First-principles data

Task: estimate the DFT-PBEsol result for Nb on Sn's site in rutile SnO2 (P42/mnm) (charge +1).
Answer: Nb self-force constant along the softest principal axis 17.3 eV/Å², middle eigenvalue of the on-site force-constant matrix of Nb 22.7 eV/Å² and Nb self-force constant along the stiffest principal axis 30.6 eV/Å²

Task: estimate the hybrid DFT (HSE06) result for a niobium substitutional on zinc in ZnInGaO4 (R3m, rhombohedral) (ordered model, charge +3) (remark: its small supercell probably lowers the symmetry).
Answer: Nb self-force constant along the softest principal axis 35.8 eV/Å², middle eigenvalue of the on-site force-constant matrix of Nb 47.4 eV/Å² and Nb self-force constant along the stiffest principal axis 47.5 eV/Å²